Calculations on IrLa3Sn(1 0 3) (Pnma, No. 62) with r2SCAN meta-GGA yield a surface energy of 0.81 J/m2.
Calculations on CuGa5O8 (F-43m) with HSE06 hybrid DFT yield a theoretical least direct gap of 0.39 eV.
With HSE06 hybrid DFT, we obtain for calcium tellurate (Pbcn, No. 60) a theoretical band gap of 4.39 eV.
Calculations on Hg4SeS3 (P-43m) with r2SCAN+rVV10 yield a volume of 26.4 Å³/atom.
With r2SCAN meta-GGA, we obtain for Ga2Ni4Ti3(12-33) (P-3m1, No. 164) (no spin) a work function of 4.13 eV.
With r2SCAN meta-GGA, we obtain for Ba2O6OsSr (P-1, No. 2) a formation energy of -2.45 eV/atom.
With r2SCAN+rVV10, we obtain for B2GeO6Pb (R-3, No. 148) a bulk modulus of 141 GPa.
With r2SCAN meta-GGA, we obtain for GePdTm2 (P2_1/m, No. 11) a shear modulus of 49 GPa and a Young's modulus of 124 GPa.